Calculated properties

formula & space group & method & remark & net magnetization [Bohr magnetons per atom] & observed \\
\hline
hexagonal SiAs & P6$_3$/mmc & r2SCAN meta-GGA & - & 0.0 & - \\
rhombohedral Li$_3$O(N$_3$) & R3m & r2SCANh & - & 0.0 & - \\
Ca12La & I4/m & DFT (PBE) & - & 0.0 & - \\
orthorhombic CrNiP$_4$ & P2$_1$2$_1$2 & r2SCAN meta-GGA & - & 0.4 & - \\
VO2(OH) & Pnma & r2SCAN+rVV10 & - & 0.0 & - \\
cubic Lu$_4$Ir$_7$Ge$_6$ & Im-3m & DFT (PBE) & - & 0.0 & - \\
rhombohedral K$_2$Sn(NH$_2$)$_6$ & R-3 & r2SCAN meta-GGA & - & 0.0 & - \\
Be4BN & P4/mmm & r2SCAN meta-GGA & - & 0.0 & - \\
ferroelectric Sn$_2$P$_2$S$_6$ & - & DFT-LDA & - & 0.0 & - \\
hexagonal U$_3$MnSb$_5$ & P6$_3$/mcm & DFT (PBE) & - & 1.2 & - \\
TcBr4 & P2/c & r2SCAN+rVV10 & - & 0.0 & - \\
hexagonal ScMn$_6$Al$_2$Ge$_4$ & P6/mmm & r2SCAN meta-GGA & - & 0.0 & - \\
PrMgAl4 & F-43m & r2SCAN+rVV10 & 4f moments left out & 0.0 & - \\
cubic Mg$_3$MnO$_4$ & Pm-3m & r2SCAN meta-GGA & - & 0.0 & - \\
LiGaSe2 & P41212 & r2SCAN+rVV10 & - & 0.0 & - \\
orthorhombic LiAgIn$_2$Se$_4$ & Pmn2$_1$ & r2SCAN+rVV10 & - & 0.0 & - \\
trigonal MnTcBr$_6$ & P-31m & r2SCANh & - & 0.2 & - \\
Cr2V3Se6 & R3 & r2SCAN meta-GGA & - & 0.8 & - \\
hexagonal CeNi$_5$ & P6/mmm & r2SCAN meta-GGA & - & 0.2 & - \\
rhombohedral TiP$_2$S$_6$ & R3 & r2SCAN+rVV10 & - & 0.0 & - \\
Tl2HgO2 & P21/c & r2SCAN+rVV10 & - & 0.0 & - \\
Na2Ba4W2O11 & Amm2 & r2SCAN meta-GGA & - & 0.0 & - \\
orthorhombic Mg$_3$SiSe$_4$I$_2$ & Pnma & r2SCAN meta-GGA & - & 0.0 & - \\
USeS & P-62m & r2SCAN meta-GGA & - & 0.0 & USeS (PbCl2 type, Pnma): saturation moment per atom 0.333 μB \\
monoclinic LiCuF$_4$ & P2$_1$/c & r2SCAN meta-GGA & - & 0.0 & - \\
Cr4Re2B3 & I4/mcm & r2SCAN meta-GGA & - & 0.0 & - \\
Pt2SeBr2 & I-4m2 & rev-vdW-DF2 & - & 0.0 & - \\
KLaPt2S6 & C2/m & r2SCAN meta-GGA & - & 0.0 & - \\
Zn2NCl & Pna21 & r2SCAN+rVV10 & - & 0.0 & - \\
triclinic P$_5$N$_4$Cl$_{11}$ & P1 & r2SCAN+D4 & - & 0.0 & - \\
hexagonal LiPt$_3$B & P-62m & DFT (PBE) & - & 0.0 & - \\
orthorhombic PbV$_3$O$_6$(PO$_4$) & Pna2$_1$ & HSE06 hybrid DFT & - & 0.1 & - \\